DFT results

Calculations on the GeH(GeH3)F-H + H2O2 reaction (Ge–H oxidation, aqueous, Ge cluster model) (3 further explicit waters, etchant at 1 mol/L, multistep oxidation) with ωB97M-V/C-PCM//B3LYP-D4 (remark: this method missed its lab check; the change with temperature is unreliable; probably too high, as this functional overestimates saddles with a long O-O bond; ωB97M-V's barriers for Ge and SiGe are far above those from measured etch rates) yield a base-10 logarithm of the per-bond Eyring rate in s⁻¹ at 80 °C and an etchant concentration of 1 mol L⁻¹ of -11.4.
Calculations on the surface reaction CH3Cl_ads → CH3_ads + Cl_ads on single-crystal Co(0001) with r²SCAN+rVV10//rev-vdW-DF2 (remark: not checked against measurements) yield a ΔE_rxn (species adsorbed separately) of -2.00 eV.
Calculations on an O vacancy (charge +1; the missing O was bonded to 1 In, 1 Ga and 2 Zn; nearest metals Zn at 1.6 Å, Ga at 1.9 Å, Zn at 2.3 Å, In at 3.0 Å and Ga at 3.2 Å) in InGaZnO4 in the amorphous state with HSE06 on r²SCAN geometries (remark: not checked against measurements; a learned potential made the glass; the structure isn't a minimum in HSE06; this form is never the stable one in HSE06) yield a standard deviation of the full EPR spectrum due to In, Ga and H hyperfine splittings of 48.6 mT, a standard deviation σ of the entire In, Ga and H hyperfine pattern in ESR after removing the nucleus with the largest contribution of 8.5 mT and a participation ratio (PR) of the spin density as a fraction of a roughly 170-atom cell of 0.042.
With optB88-vdW//rev-vdW-DF2, we obtain for the reaction Mo((CH3)3CN)2(N(CH3)2)2(g) + 3/4 NH3(g) → Mo(s) + 5/2 CH3C(CH3)NH(g) + 2 HN(CH3)2(g) + 1/4 CH3CN(g) (remark: this method missed its lab check, putting depositions too far uphill) a reaction energy from total electronic energies of 2.17 eV, a reaction free energy at 200 °C with each gas at 1 bar of -0.40 eV, a reaction free energy at 300 °C with each gas at 1 bar of -0.90 eV and a reaction free energy at 400 °C with each gas at 1 bar of -1.40 eV.
Calculations on N on O's site in amorphous Ga-Zn oxide (Ga:Zn = 2:1) (at an O site originally bonded to Ga at 1.83 Å, Ga at 1.94 Å, Zn at 2.09 Å) with HSE06 (relaxed in HSE06) (remark: a learned potential made the glass; not checked against measurements, and a related check on crystals missed; the RPA puts such levels lower in energy; one site in one model; includes a lasting rearrangement of the glass) yield a (+1/−1) defect level below the bottom of the conduction band of 1.59 eV.
With ωB97M-V//r²SCAN+rVV10, we obtain for NO precursor or reactant on an unpassivated monoclinic HfO2(-111) surface (coverage 0.76 per nm², intact) (remark: not checked against measurements) an E_ads (negative for stable adsorption) of -0.45 eV.
With DFT-PBEsol, we obtain for the Σ19 (331)[1-10] symmetric tilt grain boundary in diamond-cubic Si (remark: not checked against measurements) an interfacial energy of the grain boundary of 0.289 J m⁻².
Calculations on magnesium- and tantalum-codoped wurtzite AlN, with 25% and 12.5% of cation sites occupied, respectively ((0001) film at +3% biaxial strain, one quasi-random Al30Mg12Ta6N48 cell, single domain) with DFT-PBEsol (remark: not checked against measurements) yield a C11 of 260 GPa, a C12 of 108 GPa, a C13 of 116 GPa, a C33 of 101 GPa and a C44 of 105 GPa.
Calculations on an adlayer of cod on Al/Ir-terminated IrAl(110) (1.79 nm² cell, cod: 1,5-cyclooctadiene) with rev-vdW-DF2 yield a work function of the adsorbate-covered surface at 2.2 per nm² of 3.58 eV, an adsorbate Bader charge, averaged over the adlayer, at 2.2 adsorbates/nm² of -0.33 e, a work function of the adsorbate-covered surface at 2.8 per nm² of 3.87 eV, an adsorbate Bader charge, averaged over the adlayer, at 2.8 adsorbates/nm² of -0.25 e, a work function of the adsorbate-covered surface at 3.4 per nm² of 4.13 eV and an adsorbate Bader charge, averaged over the adlayer, at 3.4 adsorbates/nm² of -0.27 e.
With harmonic transition-state theory on r²SCAN+rVV10//rev-vdW-DF2, we obtain for the reaction Hf(Cp)* + H* → Hf* + CpH* on Si-terminated HfSi(210) (axes b < c < a) (remark: the same calculation in rev-vdW-DF2 missed its lab check on barriers; only an estimate, as no saddle converged) a 200 °C forward rate constant per site at unit coverages, log10(k/s⁻¹) of -22.3, a 300 °C forward rate constant per site at unit coverages, log10(k/s⁻¹) of -16.2, a 400 °C forward rate constant per site at unit coverages, log10(k/s⁻¹) of -12.0 and a log10 of the site-normalized backward rate constant in s⁻¹ at unit coverages, 300 °C of 6.8.
With LAK on r²SCAN geometries, we obtain for a hydroxyl's O at interstitial H (charge +1) in amorphous In-Ga-Zn-O (In:Ga:Zn = 10:1:1) (remark: such values missed their lab check; a learned potential made the glass; some sites aren't minima in HSE06; some sites include a lasting rearrangement of the glass) a size of the quadrupole coupling C_Q of ¹⁷O (mean over the 7 sites where it's bonded to 3 In) of 5.49 MHz.
With DFT-r2SCAN, we obtain for the bcc W(110) / about 5 Å of melt-quenched TaN / bcc W(110) junction (mean of 3 small samples, listed from the bottom up, close-packed rows parallel) (remark: this method missed its lab check; a learned potential made the glass; the film has reacted with the leads; it has moments that may be an artifact) a W_sep (rigid) at the weakest rigid cut of 4.84 J m⁻² and a relaxed W_sep at the weakest rigid cut of 3.49 J m⁻².